First-principles data

N4Ta2Y (Cmcm) by r²SCAN → interband ε2 (0.5 eV) 1.3, interband ε2 (0.75 eV) 0.82, interband ε2 (1 eV) 1.9, interband ε2 (1.25 eV) 5.8, interband ε2 (1.5 eV) 7.2, interband ε2 (2 eV) 5.9